{"formula": "YWC2", "sg": "Pnma", "case": "S substituting for C (next to 2 W), 1 in 16", "xc": "r²SCAN", "lattice parameter along the a axis [Å]": 5.789, "b [Å]": 3.383, "unit cell dimension c [Å]": 10.89, "mean distance between the dopant and its 2 nearest neighbours [Å]": 2.405, "volumetric strain based on volume per atom [%]": 2.361}
{"formula": "AlZnNi4", "sg": "C2/m", "case": "(100) slab, 15.3 Å thick layer", "xc": "DFT-LDA", "remark": "doubtful: it includes the strain energy of another functional's geometry", "surface energy γ [J m-2]": 2.65}
{"formula": "ZrHf2CN2", "sg": "Immm", "xc": "GGA-PBEsol", "bulk modulus B [GPa]": 268}
{"formula": "fluorite-type CoSi2", "case": "Si-site W (WSi), 1 in every 16 substituted", "xc": "HSE", "D(E) averaged from about 0.4 eV below to about 0.4 eV above EF [states/eV per atom]": 0.269}
{"formula": "ordered Hf0.75Zr0.25InN2", "sg": "I4mm", "xc": "r²SCAN+SOC", "remark": "doubtful: it includes the strain energy of another functional's geometry", "heat of formation [eV per atom]": -0.83}
{"formula": "CuAu2Sc3", "sg": "P4/mmm", "case": "(101) slab, 6.3 Å thick layer", "xc": "GGA-PBEsol", "vacuum work function [eV]": 3.51}
{"formula": "La2Ca3", "sg": "R-3m", "case": "neutral missing La atom (VLa), Ca-rich limit, 35-atom supercell", "xc": "TM", "remark": "doubtful: it includes the strain energy of another functional's geometry", "formation enthalpy [eV]": 2.08}
{"formula": "PuNa5O6", "sg": "C2/m", "case": "O-site F (FO) (site 1 of 2), 1 in every 18 substituted", "xc": "HSE", "remark": "doubtful: it includes the strain energy of another functional's geometry", "ΔE_sub [eV]": -2.59}
{"formula": "Ru2RhCoAl4", "sg": "R3m", "case": "(11-20) surface, 10.4 Å film", "xc": "DFT-LDA", "vacuum work function [eV]": 4.97}
{"formula": "Hf2PtGe2", "sg": "C2/m", "case": "Fe substituting for Pt, 16.7% Fe", "xc": "r²SCAN", "D(E) averaged from about 0.4 eV below to about 0.4 eV above EF [states/eV per atom]": 0.384}
{"formula": "Cu4Zr3Sc", "sg": "P4/mmm", "xc": "GGA-PBEsol", "D(E) averaged from about 0.2 eV below to about 0.2 eV above EF [states/eV per atom]": 1.159, "shear modulus (VRH average) [GPa]": 31.68, "VRH-averaged elastic modulus E [GPa]": 87.37, "c11 [GPa]": 139.2, "c12 [GPa]": 107.6, "c13 [GPa]": 110.6}
{"formula": "AuScBaTe3", "sg": "Cmcm", "case": "(110) slab, 4.2 Å thick layer", "xc": "HSEsol", "remark": "doubtful: the cells may differ in a second way, such as a distortion that only some of them made, so their differences needn't come from the stated change", "ionization potential [eV]": 4.86}
{"formula": "alpha-GeSe", "sg": "Pnma", "case": "Ge-site Be (BeGe), 1 in every 16 substituted", "xc": "rVV10", "lattice parameter along the a axis [Å]": 11.27, "b [Å]": 3.912, "unit cell dimension c [Å]": 4.542, "mean distance between the dopant and its 3 nearest neighbours [Å]": 2.172, "volumetric strain based on volume per atom [%]": -0.301}
{"formula": "YAlSi", "sg": "I41md", "case": "(110) surface, 5.7 Å film", "xc": "SOGGA", "vacuum work function [eV]": 3.84}
{"formula": "CoAs2O6", "sg": "P-31m", "case": "(10-11) slab, 12.1 Å thick layer", "xc": "r²SCAN", "remark": "not the ground state", "ionization potential [eV]": 6.75}
{"formula": "Zn4Cd3Te7", "sg": "R3m", "xc": "TM", "remark": "doubtful: it includes the strain energy of another functional's geometry", "heat of formation [eV per atom]": -0.32}
{"formula": "Mo4WNb3", "sg": "P4/mmm", "xc": "GGA-PBEsol", "D(E) averaged from about 0.4 eV below to about 0.4 eV above EF [states/eV per atom]": 0.573}
{"formula": "Pt6AlIn", "sg": "Fm-3m", "xc": "GGA-PBEsol", "heat of formation [eV per atom]": -0.52}
{"formula": "FeTa5", "sg": "C2/m", "xc": "HSE12s", "remark": "doubtful", "atomic volume [Å^3/atom]": 17.6}
{"formula": "ecandrewsite (TiZnO3)", "case": "Zn-site As (AsZn), 1 in every 8 substituted", "xc": "GGA-PBEsol", "net μ_spin per cell [μB]": 0.975, "maximum site-projected spin moment [μB]": 0.202}
{"formula": "YSiTe3", "case": "two-dimensional crystal", "xc": "TASK", "theoretical largest gap near EF [eV]": 1.945, "theoretical E_gap (HOMO-LUMO) [eV]": 1.945}
{"formula": "Sr2Au3Zn4Al", "sg": "P-4m2", "case": "neutral Au interstitial, 30-atom cell, from the pure elements", "xc": "GGA-PBEsol", "remark": "doubtful: it relaxed to a cell whose proportions differ from the given one's by over 8%", "formation enthalpy [eV]": 0.60}
{"formula": "PtVNb6", "sg": "I4/mmm", "case": "neutral missing vanadium atom (Va_V), supercell of 32 atoms", "xc": "HSE", "D(E) averaged from about 0.4 eV below to about 0.4 eV above EF [states/eV per atom]": 0.721}
{"formula": "ZnCuIr2", "sg": "P4mm", "case": "(110) slab, 5.7 Å thick layer", "xc": "PET-OMAD-S (machine-learned potential)", "surface energy γ [J m-2]": 2.37}